DFT results

compound, space group, system, lab value, theory, remark, result
Mo3In, P4/mmm, -, -, PET-MAD-S 1.6 (machine-learned potential), doubtful: it relaxed to a cell whose proportions differ from the given one's by over 8%, lowest zone-center optical phonon frequency (negative if imaginary) 130.0 cm^-1
SeO2, "P4_2/mbc, no. 135", +1.5% shear strain between [110] and [001], -, r2SCAN+D3(BJ), -, strain energy Es 0.097 meV per atom; shear stress τ 0.135 GPa
CsKNaAu3Bi2, "R3m, no. 160", -, -, AM05, -, formation energy from the elements -0.30 eV/atom
Hf3SnS8, P-3m1, -, -, r2SCAN+D3(BJ), -, cell volume per atom 22.7 Å³ per atom
SrMgAl4, P6/mmm, -1% uniaxial strain along [11-20], -, mBEEF, "doubtful: the k-mesh, or the interpolation on it, may be too coarse", strain energy Es 0.034 meV per atom; applied uniaxial stress (σ > 0 for tension) -0.498 GPa
wurtzite-derived Mg2PN3, -, "+2% biaxial strain in the (100) plane, other dimensions held", -, r2SCAN, -, mean NN distance 1.793 Å; minimum first-shell distance around Mg 2.090 Å; longest Mg–X distance (X = first-shell neighbor) 2.156 Å
Hg4Zn2S3Se3, "P3m1, no. 156", -1.5% biaxial strain in the (0001) plane, -, r2SCAN, without LO-TO splitting, highest optical phonon frequency at Γ 322 cm^-1
RuSe2, "P4_2/mnm, no. 136", -, "RuSe2 (pyrite, Pa-3): density = 8.25 g/cm³", r2SCAN, -, "mass density 7.062 g/cm^3; mean NN distance 2.445 Å; unit-cell edge length a 5.634 Å; unit cell dimension c 3.838 Å; ⟨dNN⟩ (Se site, 3-fold coordination) 2.455 Å"